DFT results

Task: estimate the r2SCAN+rVV10 result for a parallel bilayer of GaS with its upper layer shifted 1/6 of the cell's long diagonal from AbbA AbbA stacking (at +2% biaxial strain, sites lettered from the bottom, anions in capitals, AbbA BccB is at 1/3) (remark: not checked against measurements).
Answer: energy difference ΔE from the AbbA BccB stacking order 43.83 meV per unit cell, d_int (distance between the layers' facing atomic planes) 3.545 Å and electrostatic potential offset between vacuum plateaus (top minus bottom) -0.4 mV

Q: What does optB86b-vdW give for a bilayer of GaSe-type GaInTe2 (Te-Ga-In-Te from the bottom) in AbbA CaaC stacking (sites lettered from the bottom, anions in capitals) (remark: not checked against measurements; sensitive to the choice of valence shells)?
A: The energy difference ΔE from the AbbA BccB stacking order is 5.53 meV per unit cell and the d_int (distance between the layers' facing atomic planes) is 3.330 Å.